Crystal, Space group, System, Functional, Remark, OOH adsorption energy using the regularized-restored SCAN (r²SCAN) functional [eV]
kotulskite (PdTe), P63/mmc, "(10-10) surface, slab: large", r²SCAN, -, 4.33
Pd5Se2, C2/c, "(100) surface, slab: large", r²SCAN, -, 6.038
PmAgBi2, P4/nmm, -, r²SCAN, +1.95 eV on another face, 2.36